- TiTaO4 (P2/c, monoclinic): N12 (remark: doubtful: it includes the strain energy of another functional's geometry) total energy with respect to the P21/c-ordered phase -12.56 meV atom⁻¹